Simulation summary

r2SCAN predicts that fcc Ir(111) with a single H adatom per supercell (A = 102 Å² per surface cell) (remark: not checked against measurements) has a fraction of reflected electrons that keep their in-plane wavevector of 0.85 and a fraction of electrons reflected into another band of 0.42. r2SCAN predicts that I4/mmm Pt2Si(112) under a thin melt-quenched TiN layer (overlayer of 44 atoms/nm², configurational average (n = 2), 137 Å² surface supercell) (remark: not checked against measurements; a learned potential made the layer; so thin a layer can crystallize, which makes the result depend on the cell) has a fraction of reflected electrons that keep their in-plane wavevector of 0.42 and a fraction of electrons reflected into another band of 0.36. r2SCAN gives a fluorite CoSi2(111) slab with 6.8 N atoms per nm² placed at random on its Si-terminated surface and then annealed (averaged over 2 configurations, as-cleaved spacing of 0.77 Å between the top layer and the next (Co) layer, 147 Å² surface cell) (remark: not checked against measurements; some of the deposited atoms didn't stay) a fraction of reflected electrons that keep their in-plane wavevector of 0.44 and a fraction of electrons reflected into another band of 0.54. r2SCAN gives bcc W(110) with one adsorbed W atom per cell (A = 114 Å² per surface cell) (remark: not checked against measurements) a fraction of reflected electrons that keep their in-plane wavevector of 0.66 and a fraction of electrons reflected into another band of 0.20. r2SCAN predicts that IrAl(110) (CsCl prototype) with randomly placed, subsequently annealed O atoms at an areal density of 7.9 per nm² (ensemble average over 2 supercells, each 101 Å² in surface area) (remark: not checked against measurements; a wider cell would probably scatter more) has a fraction of reflected electrons that keep their in-plane wavevector of 0.79 and a fraction of electrons reflected into another band of 0.12. r2SCAN predicts that CsCl-type NiAl(110) capped with a thin melt-quenched TaN layer (overlayer of 43 atoms/nm², configurational average (n = 2), 93 Å² surface supercell) (remark: not checked against measurements; a learned potential made the layer) has a fraction of reflected electrons that keep their in-plane wavevector of 0.22 and a fraction of electrons reflected into another band of 0.14. r2SCAN gives fcc Cu(111) with one adsorbed Al atom per cell (89 Å² surface cell) (remark: not checked against measurements) a fraction of reflected electrons that keep their in-plane wavevector of 0.67 and a fraction of electrons reflected into another band of 0.00. r2SCAN gives the (110) face of bcc molybdenum carrying 8.0 F atoms/nm² annealed from a random as-deposited configuration (ensemble average over 2 supercells, each 112 Å² in surface area) (remark: not checked against measurements) a fraction of reflected electrons that keep their in-plane wavevector of 0.46 and a fraction of electrons reflected into another band of 0.34.